| Formula | Symmetry | Theory | Average Bi-site bond length (6 nearest neighbors) [Å] |
|---|---|---|---|
| Bi2O5 | C2/c | DFT (r2SCAN) | 2.131 |